## ordered W₀.₇₅Mo₀.₂₅Se₂ in P6̄m2, external pressure of 8 GPa
PBE+D3(BJ) results
directionally averaged hole effective mass (harmonic mean): 0.691 m₀